Calculated properties

Q: What does DFT-PBE give for CrMn₄GeC in Cmc2₁?
A: The net magnetic moment μ is 0.27 μ_B/atom.

Task: estimate the DFT-PBEsol result for NbCoCu in Imma (+0.8% biaxial strain in the (001) plane).
Answer: net magnetic moment μ 0.11 μ_B/atom

Q: What does LAK give for Ni2OTe in P21/m?
A: The net magnetic moment μ is 0.09 μ_B/atom.

Q: What does DFT-PBEsol give for NaY₂FeO₆ in R3̄ (+3% uniaxial strain along [0001])?
A: The net magnetic moment μ is 0.30 μ_B/atom.

Task: estimate the DFT (LDA) result for MoCrAs₄ in P2.
Answer: net magnetic moment μ 0.00 μ_B/atom

Q: What does DFT-r2SCAN give for K₂Co₂O₃ in P2₁/c?
A: The net magnetic moment μ is 0.00 μ_B/atom.

Q: What does DFT-PBE give for Ba₂Ti₂Co₂As₄O in I4/mmm (+1.2% biaxial strain in the (001) plane)?
A: The net magnetic moment μ is 0.13 μ_B/atom.

Q: What does DFT-PBE give for V₃Se₄ in C2/m (+2% biaxial strain in the (001) plane, other dimensions held)?
A: The net magnetic moment μ is 0.29 μ_B/atom.